Simulation summary

Q: What does HSE06-D3(BJ)//r2SCAN+rVV10 give for the reaction Co* + 2 Cl* + 2 CH4(g) → Co(CH3)2(g) + 2 HCl(g) at the added Co atom (originally bonded to 4 Cl) on CoCl2(10-14) with a single CoCl2 unit added (surface unit cell of 1.49 nm²) (remark: r2SCAN+rVV10 missed its lab check on which materials etch)?
A: The ΔE_rxn per atom removed (overall reaction) is 5.42 eV.

Task: estimate the RPBE//r2SCAN+rVV10 result for the reaction Hf* + 4 F* + 2 HI(g) → Hf vacancy + HfF2I2(g) + 2 HF(g) at a top Hf atom (originally bonded to 6 F) on amorphous HfF4 (surface unit cell of 1.39 nm²) (remark: r2SCAN+rVV10 missed its lab check on which materials etch; one site of one small amorphous model).
Answer: ΔE_rxn per atom removed (overall reaction) 1.43 eV

Task: estimate the rev-vdW-DF2//r2SCAN+rVV10 result for the etch reaction Rh(s) + 2 HCl(g) + 2 CO(g) → RhCl2(CO)2(g) + H2(g) of bulk Rh [Fm-3m] (remark: only r2SCAN+rVV10 has a lab check's verdict).
Answer: ΔE_rxn per atom removed (overall reaction) -0.38 eV

Task: estimate the RPBE//r2SCAN+rVV10 result for the reaction Sn* + 4 F* + 3 Hacac(g) → Sn vacancy + SnF(acac)3(g) + 3 HF(g) at a top Sn atom (originally bonded to 5 O and 1 F) on rutile-structured SnO2(110) after surface fluorination to 9.3 F/nm² (surface unit cell of 1.29 nm²) (remark: r2SCAN+rVV10 missed its lab check on which materials etch; sensitive to the slab's thickness).
Answer: ΔE_rxn per atom removed (overall reaction) 3.53 eV

Task: estimate the r2SCAN+rVV10 result for the reaction Al* + 3 F* + HBr(g) → Al vacancy + AlF2Br(g) + HF(g) at a top Al atom (originally bonded to 5 F) on α-AlF3(01-12), 5c site (surface unit cell of 1.92 nm²) (remark: this method missed its lab check on which materials etch).
Answer: ΔE_rxn per atom removed (overall reaction) 5.91 eV

Q: What does rev-vdW-DF2//r2SCAN+rVV10 give for the reaction Mg* + 2 Cl* + NH3(g) → Mg vacancy + MgCl(NH2)(g) + HCl(g) at a top Mg atom (originally bonded to 5 Cl) on MgCl2(10-14) (surface unit cell of 1.56 nm²) (remark: r2SCAN+rVV10 missed its lab check on which materials etch)?
A: The ΔE_rxn per atom removed (overall reaction) is 4.48 eV.

Task: estimate the ωB97M-V//r2SCAN+rVV10 result for the reaction Al* + 3 Hacac(g) → Al vacancy holding 3 H + Al(acac)3(g) at a top Al atom (originally bonded to 3 O) on uncovered amorphous Al2O3 surface (surface unit cell of 1.11 nm²) (remark: r2SCAN+rVV10 missed its lab check on which materials etch; one patch of a glass that a learned potential made).
Answer: ΔE_rxn per atom removed (overall reaction) -3.93 eV

Q: What does r2SCAN+rVV10 give for the etch reaction NiCl2(s) + Hhfac(g) → NiCl(hfac)(g) + HCl(g) of bulk NiCl2 [R-3m]?
A: The ΔE_rxn per atom removed (overall reaction) is 2.32 eV.

Q: What does ωB97M-V//r2SCAN+rVV10 give for the reaction Y* + 3 F* + PMe3(g) → Y vacancy + YF3(PMe3)(g) at a top Y atom (originally bonded to 8 F) on YF3(010) (1.66 nm² cell) (remark: not checked against measurements)?
A: The ΔE_rxn per atom removed (overall reaction) is 5.48 eV.

Task: estimate the rev-vdW-DF2//r2SCAN+rVV10 result for the etch reaction NiF2(s) + 2 CH4(g) → Ni(CH3)2(g) + 2 HF(g) of bulk NiF2 [P42/mnm] (remark: only r2SCAN+rVV10 has a lab check's verdict; another spin state is close in energy).
Answer: ΔE_rxn per atom removed (overall reaction) 4.24 eV

Q: What does ωB97M-V//r2SCAN+rVV10 give for the reaction Ca* + 2 F* + 2 Hacac(g) → Ca vacancy + Ca(acac)2(g) + 2 HF(g) at a top Ca atom (originally bonded to 7 F) on CaF2(111) (surface unit cell of 1.52 nm²) (remark: r2SCAN+rVV10 missed its lab check on which materials etch)?
A: The ΔE_rxn per atom removed (overall reaction) is 5.33 eV.

Task: estimate the HSE06-D3(BJ)//r2SCAN+rVV10 result for the reaction Hf* + 4 Cl* + 2 Htfac(g) → Hf vacancy + HfCl2(tfac)2(g) + 2 HCl(g) (tfac = trifluoroacetylacetonate) at a top Hf atom (originally bonded to 4 O and 3 Cl) on Cl-terminated (-111) surface of monoclinic HfO2 with 9.2 Cl atoms per nm² (surface unit cell of 1.31 nm²) (remark: r2SCAN+rVV10 missed its lab check on which materials etch; includes the strain of a crowded layer; may include a rearrangement of the surface).
Answer: ΔE_rxn per atom removed (overall reaction) 1.15 eV

Task: estimate the r2SCAN+rVV10 result for the reaction Zr* + 4 F* + HI(g) → Zr vacancy + ZrF3I(g) + HF(g) at a top Zr atom (originally bonded to 6 F) on ZrF4 (β polymorph), (100) surface (surface unit cell of 1.54 nm²) (remark: this method missed its lab check on which materials etch).
Answer: ΔE_rxn per atom removed (overall reaction) 3.75 eV

Q: What does rev-vdW-DF2//r2SCAN+rVV10 give for the reaction La* + 3 F* + DME(g) → La vacancy + LaF3(DME)(g) (DME = 1,2-dimethoxyethane) at a top La atom (originally bonded to 9 F) on LaF3(0001) (1.33 nm² cell) (remark: not checked against measurements)?
A: The ΔE_rxn per atom removed (overall reaction) is 3.94 eV.

Q: What does HSE06-D3(BJ)//r2SCAN+rVV10 give for the etch reaction ZrF4(s) + 4 Hhfac(g) → Zr(hfac)4(g) + 4 HF(g) of bulk ZrF4 [C2/c] (remark: only r2SCAN+rVV10 has a lab check's verdict)?
A: The ΔE_rxn per atom removed (overall reaction) is 1.88 eV.

Q: What does RPBE//r2SCAN+rVV10 give for the reaction Ga* + 3 F* + 3 HI(g) → Ga vacancy + GaI3(g) + 3 HF(g) at a top Ga atom (originally bonded to 3 F and 2 O) on surface-fluorinated β-Ga2O3(010), 11.6 F nm⁻² (surface unit cell of 1.37 nm²) (remark: r2SCAN+rVV10 missed its lab check on which materials etch; the surface is metastable, as it has a lower form)?
A: The ΔE_rxn per atom removed (overall reaction) is 0.53 eV.

Q: What does HSE06-D3(BJ)//r2SCAN+rVV10 give for the etch reaction ZnO(s) + 2 CF3COOH(g) → Zn(CF3COO)2(g) + H2O(g) of bulk crystalline ZnO [P63mc] (remark: only r2SCAN+rVV10 has a lab check's verdict)?
A: The ΔE_rxn per atom removed (overall reaction) is 0.96 eV.

Task: estimate the HSE06-D3(BJ)//r2SCAN+rVV10 result for the reaction Zr* + 4 F* + 2 C2H6(g) → Zr vacancy + ZrF2(C2H5)2(g) + 2 HF(g) at a top Zr atom (originally bonded to already come out onto the surface, 6.4 Å from its site, and has 6 F) on F-terminated m-ZrO2(-111) (18.0 F nm⁻²) (rebuilt surface structure, A_cell = 1.33 nm²) (remark: r2SCAN+rVV10 missed its lab check on which materials etch; the surface has many rebuilt forms, and lower ones may exist; the surface is metastable, as it has a lower form).
Answer: ΔE_rxn per atom removed (overall reaction) 7.25 eV

Q: What does HSE06-D3(BJ)//r2SCAN+rVV10 give for the reaction Ti* + 4 F* + 4 Hacac(g) → Ti vacancy + Ti(acac)4(g) + 4 HF(g) at a top Ti atom (originally bonded to 4 O and 2 F) on fluorinated anatase TiO2(101) with an F coverage of 10.3 nm⁻² (surface unit cell of 1.16 nm²) (remark: r2SCAN+rVV10 missed its lab check on which materials etch)?
A: The ΔE_rxn per atom removed (overall reaction) is 5.30 eV.

Q: What does RPBE//r2SCAN+rVV10 give for the etch reaction MgF2(s) + pyridine(g) → MgF2(py)(g) (py = pyridine) of bulk crystalline MgF2 [P42/mnm] (remark: only r2SCAN+rVV10 has a lab check's verdict)?
A: The ΔE_rxn per atom removed (overall reaction) is 1.87 eV.

Task: estimate the r2SCAN+rVV10 result for the reaction La* + 3 Cl* + 2 pyridine(g) → La vacancy + LaCl3(py)2(g) (py = pyridine) at a top La atom (originally bonded to 8 Cl) on LaCl3(10-10) (surface unit cell of 1.96 nm²) (remark: not checked against measurements).
Answer: ΔE_rxn per atom removed (overall reaction) 2.47 eV

Task: estimate the HSE06-D3(BJ)//r2SCAN+rVV10 result for the reaction Zn* + 2 F* + 2 CH3OH(g) → Zn vacancy + Zn(OCH3)2(g) + 2 HF(g) at a top Zn atom (originally bonded to 5 F) on ZnF2(110) (surface unit cell of 1.65 nm²) (remark: r2SCAN+rVV10 missed its lab check on which materials etch).
Answer: ΔE_rxn per atom removed (overall reaction) 4.36 eV

Q: What does ωB97M-V//r2SCAN+rVV10 give for the reaction In* + 3 F* + HCOOH(g) → In vacancy + InF2(HCOO)(g) + HF(g) at a top In atom (originally bonded to 6 F) on InF3(01-12) (surface unit cell of 1.17 nm²) (remark: r2SCAN+rVV10 missed its lab check on which materials etch)?
A: The ΔE_rxn per atom removed (overall reaction) is 4.27 eV.

Task: estimate the ωB97M-V//r2SCAN+rVV10 result for the etch reaction 1/2 In2O3(s) + 3 CH3COOH(g) → In(CH3COO)3(g) + 1.5 H2O(g) of bulk crystalline In2O3 [Ia-3] (remark: only r2SCAN+rVV10 has a lab check's verdict).
Answer: ΔE_rxn per atom removed (overall reaction) 0.27 eV

Q: What does RPBE//r2SCAN+rVV10 give for the reaction Hf* + 4 F* + 4 Al(CH3)3(g) → Hf vacancy + Hf(CH3)4(g) + 4 AlF(CH3)2(g) at a top Hf atom (originally bonded to 6 F) on amorphous HfOF2 (surface unit cell of 1.39 nm²) (remark: r2SCAN+rVV10 missed its lab check on which materials etch; one site of one small amorphous model)?
A: The ΔE_rxn per atom removed (overall reaction) is 2.08 eV.

Q: What does RPBE//r2SCAN+rVV10 give for the reaction Ga* + 3 F* + 3 HI(g) → Ga vacancy + GaI3(g) + 3 HF(g) at a top Ga atom (originally bonded to 5 F) on GaF3(01-12) slab at its fivefold-coordinated site (surface unit cell of 2.01 nm²) (remark: r2SCAN+rVV10 missed its lab check on which materials etch)?
A: The ΔE_rxn per atom removed (overall reaction) is 0.60 eV.